Simulation summary

RPBE run on TaNbWC3 [Imm2], (010) surface, 6.7 Å film finished: DOS near EF (about ±0.2 eV) = 0.496 states/eV per atom
HSEsol run on NaAuTe [P63/mmc], (11-20) surface, 9.4 Å film finished: electron affinity = 3.06 eV
DFT-PBE run on ScInSi2O7 [C2], zinc atom occupying an indium lattice site, on 1 of 4 sublattice sites finished: cell spin magnetic moment = 1 μB, largest single-site spin moment (m_max) = 0.111 μB
DFT-r2SCAN run on bcc Rb, substitutional potassium, on 1 of 32 sublattice sites finished: DOS near EF (about ±0.4 eV) = 0.871 states/eV per atom
DFT-r2SCAN run on TiVTe4, Sb substituting for Te (next to 1 Ti and 2 V) in a sheet, 1 in 24 (remark: doubtful: it includes the strain energy of another functional's geometry) finished: energy of substitution = 1.16 eV
SevenNet-l3i5 (machine-learned potential) run on wurtzite MgO(10-10) slab, t_film = 8.6 Å finished: surface energy per unit area = 1.23 J m⁻²; vs experiment: MgO (Fm-3m): mean surface energy = 1 J/m² (298 K)
DFT-PBE run on alpha-alane (AlH3), (11-20) face, t_film = 6.7 Å finished: film thickness (nucleus to nucleus) = 6.872 Å, minimum interatomic distance = 1.591 Å
DFT (LDA) run on BiInSe3 [C2/m] finished: bulk elastic modulus = 41 GPa